Calculated properties

Q: What does PBEsol on rescaled r2SCAN geometries give for B trapped at a vacancy of Ti in Ti2AlC in P63/mmc (B next to 3 C) (remark: not checked against measurements; the lone vacancy reconstructs, with one Al atom moved from its own site to a site of Ti)?
A: The binding energy of interstitial B to the vacancy (positive if they attract, without zero-point energy) is 0.95 eV and the binding energy of interstitial B to the vacancy (positive if they attract, with zero-point energy from r2SCAN) is 0.91 eV.